zincblende zinc(II) sulfide, boron-for-zinc substitution
functional: HSE
remark: a charge may not be stable; the host's gap may be too narrow; this method missed its lab check
transition level above valence band (+1/0): 3.18 eV
transition level below conduction band (+1/0): 0.20 eV
transition level above valence band (0/-1): 3.26 eV
transition level below conduction band (0/-1): 0.12 eV

Ga7AlAs8 (F-43m), interstitial Au, an ordered alloy
functional: HSE
remark: a lower state may be missing; spin-orbit coupling matters here, and is left out; less sure for a partly filled d or f shell; this method missed its lab check
transition level above valence band (+1/-1): 1.24 eV
transition level below conduction band (+1/-1): 0.24 eV